Simulation summary

- zinc-blende gallium monoarsenide (No. 216), As vacancy next to a Se atom occupying an As lattice site, total magnetic moment 1 μB for q = +1 and 0 μB for q = 0: r2SCAN + one-dimensional multiphonon theory with HSE06 coupling (remark: one charge is never the lowest (negative U); one vibration describes it poorly; such values missed their lab check badly, and real capture can be far faster) direct multiphonon hole capture cross-section at room temperature, charge state 0 6.7e-16 cm²
- diamond-cubic germanium (No. 227), H interstitial next to C at a substitutional site, at the measured lattice, charge 0, C3v symmetry, local vibrational mode: the 2nd highest of 4, a bend or wag of H across its bond to C, 2-fold degenerate: r2SCAN harm. freq. 939 cm^-1, harmonic wavenumber for a supercell of 64 lattice sites with single-k-point sampling 939 cm^-1, harmonic frequency with the defect's H replaced by D 701 cm^-1, ω<sub>harm</sub> (¹²C → ¹³C at the defect's C) 936 cm^-1
- Al vacancy in the near-interface region of Si<sub>3</sub>N<sub>4</sub> on polar-face Al<sub>0.25</sub>Ga<sub>0.75</sub>N, interface 2: N-polar Al<sub>0.25</sub>Ga<sub>0.75</sub>N(000-1) against Si<sub>3</sub>N<sub>4</sub>, site 1.4 Å into Al<sub>0.25</sub>Ga<sub>0.75</sub>N with 4 N neighbours: HSE06 (remark: one site in one model; a metastable level; includes a wider rearrangement of the stack; this method missed its lab check) position of the vertical +3 → +2 level above the top of the valence band of Al<sub>0.25</sub>Ga<sub>0.75</sub>N 2.32 eV, lattice relaxation energy following the vertical +3 → +2 transition 0.97 eV, position of the vertical +2 → +3 level above the top of the valence band of Al<sub>0.25</sub>Ga<sub>0.75</sub>N 0.46 eV, lattice relaxation energy following the vertical +2 → +3 transition 0.89 eV, mass-weighted distortion ΔQ (+3/+2) 2.8 amu^½ Å
- rhombohedral dibismuth triselenide (No. 166), Cl interstitial: DD-RSH-CAM (remark: the guest may have taken a host atom's site) nearest-neighbour Cl–Bi distance, charge state -1 2.50 angstrom
- reaction Co(CH2CHCH2)(CO)3(g) + 1/4 chd(g) → Co(s) + 3/4 C6H6(g) + 3 CO(g) + 5/4 H2(g), chd: 1,3-cyclohexadiene: RPBE//rev-vdW-DF2 (remark: this method missed its lab check, putting depositions too far uphill) electronic energy of reaction 1.97 eV, reaction free energy at 200 °C with each gas at 1 bar -0.75 eV, reaction free energy at 300 °C with each gas at 1 bar -1.24 eV, reaction free energy at 400 °C with each gas at 1 bar -1.72 eV
- rutile TiO2 (P42/mnm), Fe on Ti's site, net spin 4 μB at charge +2 and 3 μB at charge +1: HISS (remark: one charge is never the lowest (negative U); the spin is unsure; a lower electronic state was found; the carrier changes its orbital on the way; depends on the cell's size; such barriers missed their lab check, and real ones can be far lower) E<sub>b</sub> (Marcus), electron capture, q = +2 0.99 eV
- Ni<sub>2</sub>Al<sub>3</sub> (No. 164), vacancy-mediated Sn diffusion, from substitutional Sn on the Ni sublattice plus an Ni vacancy, the most stable pair having Sn on an Al site: PBEsol on r2SCAN geometries (remark: the same calculation in r2SCAN missed its lab check; an upper bound) Q at fixed vacancy concentration 1.41 eV
- gaseous Ga(MeCp)Me, name: methyl(methylcyclopentadienyl)gallium: binary-encounter-Bethe (BEB) theory on G0W0 levels//ωB97X-D3(BJ) (remark: not checked against measurements) total electron impact ionisation cross-section at 8 eV 0.200 Å², total electron impact ionisation cross-section at 10 eV 1.13 Å², total electron impact ionisation cross-section at 12 eV 2.28 Å², total electron impact ionisation cross-section at 15 eV 4.67 Å², total electron impact ionisation cross-section at 20 eV 9.50 Å², total electron impact ionisation cross-section at 30 eV 16.2 Å²
- O vacancy near the SiO<sub>2</sub>/Si<sub>0.5</sub>Ge<sub>0.5</sub>(001) interface, with Si<sub>0.5</sub>Ge<sub>0.5</sub> strained to Si, 0.9 Å into the Si0.5Ge0.5 from interface 1, total charge 0, reaction: Si-Si + HF → Si-F + H-Si: r2SCAN (remark: one path at one site in one model; the reactants have a lower arrangement; not checked against measurements) ΔE‡ (forward) 0.75 eV, energy of reaction (final minus initial state) -1.68 eV
- NaCl-type MgO with 8 Be substituted for Mg per 16 formula units, most favorable arrangement found, cell and ions relaxed, space group I41/a, referred to pseudo-cubic axes a ≤ b ≤ c: PBEsol (remark: the same calculation in r2SCAN+rVV10 missed its lab check; the rock-salt cell is probably only metastable; the rock-salt cell is far from its ideal form) soft-mode wavenumber along a 128 cm^-1, soft-mode frequency along the b axis 201 cm^-1, soft-mode frequency along the c axis 201 cm^-1, soft-mode share of the a-axis lattice permittivity 0.26, relative weight of the soft mode in the phonon part of the permittivity (E ∥ b) 0.11, soft-mode fraction of the ionic dielectric constant along c 0.11
- BN (boron nitride) (No. 216), H interstitial next to a H interstitial, charge +1, spin 1/2, about C3v symmetry, nucleus: B with 4 N at 1.51 to 1.61 Å and 1 H at 1.57 Å, 1.57 Å from the atom with the most spin, mean of 3 alike: PBEsol on HSE06 geometries (remark: this charge is never the stable one) a<sub>iso</sub>(¹¹B) 32.6 MHz, axial part b of the boron-11 hyperfine tensor (where A∥ = a + 2b) 1.38 MHz, C<sub>Q</sub>(¹¹B) -0.67 MHz, Voronoi spin population of the atom 0.012 electrons
- V_O with added H near the a-SiO<sub>2</sub>/a-InGaZnO<sub>4</sub> interface, at a depth of 5.6 Å in amorphous SiO<sub>2</sub> from interface 2: HSE06 (remark: one site in one model) net magnetic moment (spin only) in charge state +1 0.00 Bohr magnetons, nearest-neighbour distance of the H atom (H–Si), q = +1 1.564 angstrom, IAO charge on the hydrogen atom (q = +1) -0.23 e
- amorphous GaZnO_x (Ga/Zn = 1/1), Ga atom (bonded to 5 O; 3.98 Å from the defect) at an O vacancy (charge +2; the missing O was bonded to 4 Zn; nearest metals Zn at 2.3 Å, Zn at 2.5 Å, Zn at 2.7 Å, Zn at 2.7 Å and Ga at 3.3 Å): HSE06 on r2SCAN geometries (remark: such values missed their lab check; a learned potential made the glass) C_Q(⁷¹Ga) 13.1 MHz
- oxygen vacancy near the SiO<sub>2</sub>/Ge(001) interface, 0.5 Å into the amorphous SiO2 from interface 1, total charge 0, reaction: Si-Ge + H2O → Si-OH + H-Ge: RPBE (remark: one path at one site in one model; may include a change elsewhere in the stack; not checked against measurements) initial-state energy on the reaction path, measured from the bare neutral site and isolated H<sub>2</sub>O 0.09 eV, final-state energy relative to the isolated neutral site and gas-phase H<sub>2</sub>O 0.40 eV
- TaBr<sub>2</sub>F<sub>3</sub> + HF → TaBrF<sub>4</sub> + HBr (gas-phase protonolysis): CCSD(T)//ωB97X-D3(BJ) (remark: the same calculation in ωB97M-V missed its lab check on transition metals' reaction enthalpies) H(products) − H(reactants) at 298 K -31.2 kJ/mol
- Cl/Si(100)-(2×1) at 1 ML, one Cl on every dimer atom, with 6.8 per nm² of the Cl exchanged for F, one impact of a neutral 25 eV Ar atom, impinging along the normal, aimed 0.1 Å from the highest Si, with the line 0.59 Å from an F atom 1.5 Å over the top and 0.10 Å from an Si atom in the top level, surface at 0 K, depths below the host's highest atom (above it negative): r2SCAN molecular dynamics (remark: one trajectory, not a mean) projectile depth in the 1.2 fs snapshot -4.69 angstrom, projectile depth in the 7.1 fs snapshot -4.04 angstrom, projectile depth in the 13 fs snapshot -3.39 angstrom, projectile depth in the 20.4 fs snapshot -2.70 angstrom, projectile depth in the 30.5 fs snapshot -2.13 angstrom, projectile depth in the 43.4 fs snapshot -1.61 angstrom
- (101) surface of α-cristobalite SiO<sub>2</sub> with 4.9 Q³ silanols/nm², loss peak (mostly the O-H stretch of weakly hydrogen-bonded OH bonded to Si) in the infrared difference spectrum (after less before, reacting groups only, field normal to the surface, 20 cm-1 line width) of the step O-MoCl4* + N2H4 → O-MoCl3(NHNH2)* + HCl (earlier: MoCl5 binds at O-H and loses Cl as HCl), simulation cell of 1.6 nm²: r2SCAN+rVV10 (remark: not checked against measurements; the product may have lower forms) infrared (IR) absorption intensity lost per simulation cell, as for one line of the same height 150 km/mol
- amorphous In-Ga-Zn oxide (In:Ga:Zn = 5:1:3), Zn atom (bonded to 4 O; 3.35 Å from the defect) at interstitial H (charge -1; as H on metal; nearest metals In at 1.8 Å, In at 1.9 Å, Zn at 2.8 Å, Ga at 2.9 Å and Zn at 3.2 Å): LAK on r2SCAN geometries (remark: such values missed their lab check; a learned potential made the glass; usually not the lowest form at this charge) C_Q(⁶⁷Zn) -29.2 MHz
- W diffusion along the coincidence interface of Ru(0001) with N-terminated wurtzite AlN(000-1), lattices matched 4:3 by surface cells, in-plane rotation 30°, AlN lattice strained to fit by 0.5% and 0.5%: PBEsol (remark: the same calculation in r2SCAN missed its lab check; an idealized interface) migration barrier of the W_Ru–V_Ru complex in the [2-1-10] direction 2.47 eV, migration barrier of the W_Ru–V_Ru complex in the [01-10] direction 2.47 eV
- W self-diffusion along the Σ9 (221)[1-10] symmetric tilt grain boundary in bcc W: PBEsol (remark: the same calculation in r2SCAN missed its lab check; may depend on the cell's width) W self-interstitial E<sub>m</sub> ∥ [1-10] 2.28 eV, W self-interstitial E<sub>m</sub> ∥ [11-4] 2.28 eV
- a single Ta adatom at an A step (with a square microfacet) of Pt(111): RPBE (remark: the same calculation in r2SCAN+rVV10 missed its lab check on metal adatoms; the adatom is metastable, as it's lower once it enters or rearranges the surface) E<sub>ads</sub> at the step foot (vs. free atom, negative = bound) -8.811 eV
- Ru(10-10) surface carrying 8.7 adsorbed fluorine atoms per nm², with no termination before adsorption, reaction 1/2 F2(g) → F(surface), cell area 0.92 nm²: r2SCAN+rVV10 (remark: this method missed its lab check; its electronic state is in doubt; r2SCAN+rVV10's magnetism here may be an artefact) avg. reaction energy, zero to current coverage -3.39 eV, mean reaction energy between 6.5 nm⁻² and this coverage -3.17 eV
- monoclinic ZrO2 (P21/c), Y on Zr's site next to a vacancy of O, charge +1, on the O site with 3 Zr at 2.05 to 2.16 Å, atom: Y with 6 O at 2.16 to 2.31 Å, part of the defect: HSE06 ΔSCF on r2SCAN geometries (remark: such values missed their lab check, which had only other elements) Y 3d BE shift referenced to the yttrium-on-zirconium defect with charge -1 0.84 eV
- Hf<sub>0.25</sub>Zr<sub>0.75</sub>O<sub>2</sub> (Pca2₁) doped with Si at 3.12% of the cation sublattice, zero external stress, random alloy modelled by one Zr<sub>24</sub>Hf<sub>7</sub>SiO<sub>64</sub> SQS: r2SCAN+rVV10 (remark: not checked against measurements) a-axis lattice constant 5.275 angstrom, b lattice parameter 5.036 angstrom, cell length c 5.061 angstrom